Computed values

HSEsol run on ordered In₀.₄Ga₀.₆As₀.₂Sb₀.₈ (11-20) (No. 160), 6.6 Å thick layer finished: ionization potential = 5.06 eV
DFT-LDA run on ZrAuIn (11-20) (No. 186), 11.4 Å thick layer (remark: doubtful: it includes the strain energy of another functional's geometry) finished: surface energy = 1.83 J/m²